Computed values

Task: estimate the DFT-r2SCAN result for La$_2$SbO$_2$ (No. 139).
Answer: theoretical density 6.21 g/cm^3, energy of cohesion 6.17 eV/atom and density of states at the Fermi energy 0.168 per eV per atom

Q: What does DFT-r2SCAN give for B4AsP3 (P3m1)?
A: The theoretical density is 3.61 g/cm^3, the energy relative to competing phases is 24 meV atom⁻¹ and the energy of cohesion is 5.10 eV/atom.

Q: What does DFT-r2SCAN give for Y3Cu2Al7 (R-3m)?
A: The theoretical density is 4.41 g/cm^3, the energy relative to competing phases is -8 meV atom⁻¹, the energy of cohesion is 4.31 eV/atom and the density of states at the Fermi energy is 0.40 per eV per atom.

Task: estimate the DFT-r2SCAN result for Pt2B (P63/mmc).
Answer: theoretical density 17.36 g/cm^3, energy relative to competing phases 91 meV atom⁻¹, energy of cohesion 6.04 eV/atom and density of states at the Fermi energy 0.60 per eV per atom

Q: What does DFT-r2SCAN give for Rh$_4$Ta$_{13}$Lu$_3$ (No. 123) (without spin polarization)?
A: The theoretical density is 15.23 g/cm^3, the energy of cohesion is 7.27 eV/atom and the density of states at the Fermi energy is 0.849 per eV per atom.

Task: estimate the r2SCAN+rVV10 result for RbPbBr3 (Pnma).
Answer: theoretical density 4.81 g/cm^3, energy relative to competing phases 17 meV atom⁻¹ and energy of cohesion 3.12 eV/atom

Task: estimate the r2SCAN+rVV10 result for antiperovskite SnCa$_3$O.
Answer: theoretical density 3.83 g/cm^3, energy relative to competing phases -67 meV atom⁻¹ and energy of cohesion 4.44 eV/atom

Q: What does rev-vdW-DF2 give for TiPb$_3$O$_6$ (No. 146)?
A: The theoretical density is 9.12 g/cm^3.